| crystal | space group | theory | result |
|---|---|---|---|
| PdSr2Na3O6 | C2/m | r2SCAN | electrons per atom (filled shells, Pd 4d) 7.8; band centre from the Fermi level (filled shells, Pd 4d) -3.88 eV; electrons per atom (filled shells, O 2p) 5.1; band centre from the Fermi level (filled shells, O 2p) -1.57 eV |
| MgPtZn3 | Cmcm | r2SCAN | electrons per atom (filled shells, Pt 5d) 9.4; band centre from the Fermi level (filled shells, Pt 5d) -3.65 eV; electrons per atom (filled shells, Zn 3d) 10; band centre from the Fermi level (filled shells, Zn 3d) -7.65 eV |
| Hf4Zr3N8 | C2/m | r2SCAN | electrons per atom (filled shells, Hf 5d) 2.2; band centre from the Fermi level (filled shells, Hf 5d) -4.77 eV; electrons per atom (filled shells, Zr 4d) 2.3; band centre from the Fermi level (filled shells, Zr 4d) -4.37 eV; electrons per atom (filled shells, N 2p) 4.1; band centre from the Fermi level (filled shells, N 2p) -4.85 eV |
| InTlLiI3 | P21/m | r2SCAN+rVV10 | electrons per atom (filled shells, Tl 6s) 2.0; band centre from the valence band top (filled shells, Tl 6s) -4.61 eV; electrons per atom (filled shells, Tl 6p) 0.9; electrons per atom (filled shells, In 5s) 1.9; band centre from the valence band top (filled shells, In 5s) -2.76 eV; electrons per atom (filled shells, In 5p) 1.0 |